Computed values

| Compound | Case | Functional | Remark | Bulk energy of the parent phase with respect to monoclinic P21/c bulk [meV per cation] |
|---|---|---|---|---|
| a free-standing (010) film of 2 cation layers cut from antipolar orthorhombic (Pbca) HfO2 | indexed on a 10.0 × 5.2 × 5.0 Å cell, bare | r²SCAN+rVV10 | not checked against measurements | 24.0 |